At the r²SCAN+rVV10 level, InTe (Fm-3m) shows an In 5s PDOS per atom integrated over occupied states of 1.5, an occupied In 5s band center relative to the Fermi level of -4.84 eV, an In 5p PDOS per atom integrated over occupied states of 1.6, a Te 5s PDOS per atom integrated over occupied states of 1.7, an occupied Te 5s band center relative to the Fermi level of -11.70 eV and a Te 5p PDOS per atom integrated over occupied states of 4.2. According to DFT (r2SCAN), Ca8In2Bi (C2/m) has an In 5s PDOS per atom integrated over occupied states of 1.6, an occupied In 5s band center relative to the Fermi level of -5.54 eV, an In 5p PDOS per atom integrated over occupied states of 3.9, an occupied In 5p band center relative to the Fermi level of -1.41 eV, a Bi 6s PDOS per atom integrated over occupied states of 1.9 and an occupied Bi 6s band center relative to the Fermi level of -11.28 eV. According to r²SCAN+U, BaAg2MnV2O8 (P-3) has a V 3d PDOS per atom integrated over occupied states of 3.0, an occupied V 3d band centre relative to the VBM of -4.32 eV, an O 2p PDOS per atom integrated over occupied states of 5.0 and an occupied O 2p band centre relative to the VBM of -3.52 eV. At the r²SCAN+rVV10 level, TlCdBr2Cl (P4/mmm) shows a Tl 6s PDOS per atom integrated over occupied states of 2.0, an occupied Tl 6s band centre relative to the VBM of -3.58 eV, a Tl 6p PDOS per atom integrated over occupied states of 0.7, a Cd 4d PDOS per atom integrated over occupied states of 10, an occupied Cd 4d band centre relative to the VBM of -7.24 eV and a Br 4p PDOS per atom integrated over occupied states of 5.6. According to DFT (r2SCAN), TiCoNiGa (F-43m) has a Ti 3d PDOS per atom integrated over occupied states of 3.0, an occupied Ti 3d band center relative to the Fermi level of -2.49 eV, a Co 3d PDOS per atom integrated over occupied states of 7.8, an occupied Co 3d band center relative to the Fermi level of -2.49 eV, a Ni 3d PDOS per atom integrated over occupied states of 8.8 and an occupied Ni 3d band center relative to the Fermi level of -2.77 eV. At the DFT (r2SCAN) level, ordered ZrIn0.75Al0.25 (P4/mmm) shows a Zr 4d PDOS per atom integrated over occupied states of 3.1, an occupied Zr 4d band center relative to the Fermi level of -1.58 eV, an In 5s PDOS per atom integrated over occupied states of 1.0, an occupied In 5s band center relative to the Fermi level of -6.14 eV, an In 5p PDOS per atom integrated over occupied states of 2.3 and an occupied In 5p band center relative to the Fermi level of -2.77 eV. At the DFT (r2SCAN) level, Ca2Ir3AlSi4 (P-4m2) shows an Ir 5d PDOS per atom integrated over occupied states of 8.3, an occupied Ir 5d band center relative to the Fermi level of -3.35 eV, an Al 3p PDOS per atom integrated over occupied states of 2.3, an occupied Al 3p band center relative to the Fermi level of -4.63 eV, a Si 3p PDOS per atom integrated over occupied states of 3.0 and an occupied Si 3p band center relative to the Fermi level of -4.03 eV. At the r²SCAN+rVV10 level, BaSnTe2F (P4/nmm) shows a Te 5s PDOS per atom integrated over occupied states of 1.8, an occupied Te 5s band center relative to the Fermi level of -10.60 eV, a Te 5p PDOS per atom integrated over occupied states of 4.5, an occupied Te 5p band center relative to the Fermi level of -1.86 eV, a F 2p PDOS per atom integrated over occupied states of 5.7 and an occupied F 2p band center relative to the Fermi level of -4.88 eV. At the DFT (r2SCAN) level, Ba3Pt2In3 (Cmcm) shows an In 5p PDOS per atom integrated over occupied states of 2.4 and an occupied In 5p band center relative to the Fermi level of -2.05 eV. According to r²SCAN+rVV10, Ca3AgP (Pnma) has an Ag 4d PDOS per atom integrated over occupied states of 9.9, an occupied Ag 4d band center relative to the Fermi level of -5.13 eV, a P 3p PDOS per atom integrated over occupied states of 5.0 and an occupied P 3p band center relative to the Fermi level of -2.63 eV. According to DFT (r2SCAN), La3Ni4Ge2 (C2/m) has a Ge 4s PDOS per atom integrated over occupied states of 1.4, an occupied Ge 4s band center relative to the Fermi level of -8.62 eV, a Ge 4p PDOS per atom integrated over occupied states of 3.1 and an occupied Ge 4p band center relative to the Fermi level of -2.47 eV. At the r²SCAN+rVV10 level, GdSb2 (Cmce) shows a Gd 5d PDOS per atom integrated over occupied states of 2.2, an occupied Gd 5d band center relative to the Fermi level of -2.46 eV, a Gd 4f PDOS per atom integrated over occupied states of 7.1, an occupied Gd 4f band center relative to the Fermi level of -5.35 eV, a Sb 5s PDOS per atom integrated over occupied states of 1.6 and an occupied Sb 5s band center relative to the Fermi level of -9.13 eV. At the DFT (r2SCAN) level, Ca2Rh12Ge7 (P-6) shows a Rh 4d PDOS per atom integrated over occupied states of 8.4, an occupied Rh 4d band center relative to the Fermi level of -2.60 eV, a Ge 4s PDOS per atom integrated over occupied states of 1.4, an occupied Ge 4s band center relative to the Fermi level of -9.51 eV, a Ge 4p PDOS per atom integrated over occupied states of 2.8 and an occupied Ge 4p band center relative to the Fermi level of -3.97 eV. At the DFT (r2SCAN) level, TaVSn (I4mm) shows a Ta 5d PDOS per atom integrated over occupied states of 4.2, an occupied Ta 5d band center relative to the Fermi level of -2.22 eV, a V 3d PDOS per atom integrated over occupied states of 4.0, an occupied V 3d band center relative to the Fermi level of -1.61 eV, a Sn 5s PDOS per atom integrated over occupied states of 1.3 and an occupied Sn 5s band center relative to the Fermi level of -8.58 eV. According to DFT (r2SCAN), HfAu4 (I4/m) has a Hf 5d PDOS per atom integrated over occupied states of 3.2, an occupied Hf 5d band center relative to the Fermi level of -3.84 eV, an Au 5d PDOS per atom integrated over occupied states of 9.6 and an occupied Au 5d band center relative to the Fermi level of -5.52 eV. At the DFT (r2SCAN) level, K2Mg2Ge2O7 (P-31m) shows a K 3p PDOS per atom integrated over occupied states of 6.0, an occupied K 3p band centre relative to the VBM of -11.98 eV, a Ge 4s PDOS per atom integrated over occupied states of 0.5, an occupied Ge 4s band centre relative to the VBM of -6.58 eV, a Ge 4p PDOS per atom integrated over occupied states of 1.0 and an occupied Ge 4p band centre relative to the VBM of -3.58 eV.